ZnSiN2 (space group P3m1) (+1.5% biaxial strain in the (0001) plane, other dimensions held) was studied in DFT (PBEsol), where its energy relative to the unstrained structure equals 6.125 meV/atom and its mean in-plane stress σ_∥ (positive = tensile) equals 6.267 GPa.

Within PET-MAD-S 1.6 (machine-learned potential), a sheet of ZrTiSe4 (+0.5% biaxial strain in its plane) is found to have an energy relative to the unstrained structure of 0.529 meV/atom and a mean normal membrane stress (tension positive) of 0.426 N/m.

Within PET-MAD-S 1.6 (machine-learned potential), hexagonal W2Mo3N5 (tungsten molybdenum nitride) (space group P-6m2) ((0001) biaxial strain, ε = +0.8%) is found to have an energy relative to the unstrained structure of 1.936 meV/atom and a mean in-plane stress σ_∥ (positive = tensile) of 3.792 GPa.

hcp La (space group P63/mmc) (uniaxial [11-20] strain of +2.4%, laterally clamped) was studied in PET-MAD-S 1.6 (machine-learned potential) (remark: doubtful: it relaxed to a cell whose proportions differ from the given one's by over 8%), where its energy relative to the unstrained structure equals 4.317 meV/atom and its uniaxial stress (+ tensile, − compressive) equals 1.494 GPa.

Within PET-OMAD-S (machine-learned potential), CsRbZrCl6 (space group F-43m) (-0.8% uniaxial strain along [110]) is found to have an energy relative to the unstrained structure of 0.089 meV/atom and a uniaxial stress (+ tensile, − compressive) of -0.131 GPa.

Within PET-OMat-S (machine-learned potential), hexagonal TaNb4N5 (tantalum niobium nitride) (space group P-6m2) (-1% axial strain in the [11-20] direction) is found to have an energy relative to the unstrained structure of 1.815 meV/atom and a uniaxial stress (+ tensile, − compressive) of -5.307 GPa.

Within GFN1-xTB (tight binding), 3C-GaP ((110) biaxial strain, ε = -2%) is found to have an energy relative to the unstrained structure of 8.154 meV/atom and a mean in-plane stress σ_∥ (positive = tensile) of -2.958 GPa.

orthorhombic ZnSiO3 (space group Ibam) (+3% equibiaxial strain in (001), other strain components zero) was studied in DFT (PBEsol) (remark: doubtful), where its energy relative to the unstrained structure equals 17.53 meV/atom.

tetragonal Ba2TiSnO6 (barium titanium tin oxide) (space group P4/mmm) (+3% axial strain in the [001] direction) was studied in DFT (PBE), where its energy relative to the unstrained structure equals 7.259 meV/atom and its uniaxial stress (+ tensile, − compressive) equals 5.483 GPa.

Within DFT-LDA, Ruddlesden-Popper TiSr2O4 (+2% axial strain in the [100] direction) is found to have an energy relative to the unstrained structure of 3.762 meV/atom and a uniaxial stress (+ tensile, − compressive) of 4.694 GPa.

tetragonal Nb-Mo-Ru compound Nb2MoRu9 (space group P4/mmm) ((110) biaxial strain, ε = -1.5%) was studied in PET-OMat-S (machine-learned potential), where its energy relative to the unstrained structure equals 10.68 meV/atom and its mean in-plane stress σ_∥ (positive = tensile) equals -8.012 GPa.

Within DFT (PBEsol), trigonal TaNbC (tantalum niobium carbide) (space group P3m1) (+4.5% equibiaxial strain in (10-10), other strain components zero) is found to have an energy relative to the unstrained structure of 91.80 meV/atom and a mean in-plane stress σ_∥ (positive = tensile) of 21.46 GPa.

Within DFT (PBE), monoclinic Si4CGe3 (space group Pm) (uniaxial [001] strain of +3.6%, laterally clamped) is found to have an energy relative to the unstrained structure of 15.32 meV/atom and a uniaxial stress (+ tensile, − compressive) of 7.076 GPa.

orthorhombic Ti-Ta compound TiTa (space group Cmmm) (+1.2% axial strain in the [100] direction) was studied in EAM (force field), where its energy relative to the unstrained structure equals 0.558 meV/atom and its uniaxial stress (+ tensile, − compressive) equals 0.830 GPa.

Within DFT (PBE), La2NP (space group R-3m) (-0.5% biaxial strain in the (0001) plane) is found to have an energy relative to the unstrained structure of 0.595 meV/atom and a mean in-plane stress σ_∥ (positive = tensile) of -0.814 GPa.

trigonal Ga5AlN6 (gallium aluminum nitride) (space group P3m1) (+2.4% equibiaxial strain in (0001), other strain components zero) was studied in GFN1-xTB (tight binding), where its energy relative to the unstrained structure equals 10.39 meV/atom and its mean in-plane stress σ_∥ (positive = tensile) equals 5.048 GPa.

Within DFT-LDA, rock salt PbSe (space group Fm-3m) (+1.6% equibiaxial strain in (110), other strain components zero) is found to have an energy relative to the unstrained structure of 5.575 meV/atom and a mean in-plane stress σ_∥ (positive = tensile) of 2.032 GPa.

Within SevenNet-0 (machine-learned potential), rhombohedral LaRbAsCl (space group R3m) (+1% equibiaxial strain in (0001), other strain components zero) is found to have an energy relative to the unstrained structure of 1.783 meV/atom and a mean in-plane stress σ_∥ (positive = tensile) of 0.744 GPa.

Ca2CuO2Cl2 (space group I4/mmm) (+2.4% biaxial strain in the (001) plane) was studied in PET-OMAD-S (machine-learned potential), where its energy relative to the unstrained structure equals 10.49 meV/atom and its mean in-plane stress σ_∥ (positive = tensile) equals 4.356 GPa.

Within PET-OMat-S+D3(BJ) (machine-learned potential), 3C-SiC (space group F-43m) (+3.6% [001]/[110] shear strain) is found to have an energy relative to the unstrained structure of 9.816 meV/atom and a shear stress of 8.613 GPa.

epsilon-FeSi (-0.8% axial strain in the [111] direction) was studied in r2SCAN meta-GGA, where its energy relative to the unstrained structure equals 0.962 meV/atom and its uniaxial stress (+ tensile, − compressive) equals -3.529 GPa.

Within MACE-MPA-0 (machine-learned potential), hexagonal RbVCl3 (rubidium vanadium chloride) (space group P63/mmc) ((0001) biaxial strain, ε = +0.75%) is found to have an energy relative to the unstrained structure of 0.340 meV/atom and a mean in-plane stress σ_∥ (positive = tensile) of 0.255 GPa.

trigonal TiSiC2 (space group P3m1) ((0001) biaxial strain, ε = +1%) was studied in r2SCAN meta-GGA, where its energy relative to the unstrained structure equals 2.140 meV/atom and its mean in-plane stress σ_∥ (positive = tensile) equals 3.266 GPa.

Within DFT-LDA, trigonal In2GaSb3 (indium gallium antimonide) (space group P3m1) ((0001) biaxial strain, ε = +1%) is found to have an energy relative to the unstrained structure of 2.051 meV/atom and a mean in-plane stress σ_∥ (positive = tensile) of 0.977 GPa.